intermetallic Sc4OsHg3 (#123) by DFT-r2SCAN -> states at the Fermi level per eV per atom of its element (Sc 3d) 0.91, states at the Fermi level per eV per atom of its element (Os 5d) 0.13, states at the Fermi level per eV per atom of its element (Hg 5d) 0.032
intermetallic CaCuZn3 (#63) by DFT-r2SCAN -> states at the Fermi level per eV per atom of its element (Ca 3d) 0.66, states at the Fermi level per eV per atom of its element (Cu 3d) 0.078, states at the Fermi level per eV per atom of its element (Zn 3d) 0.007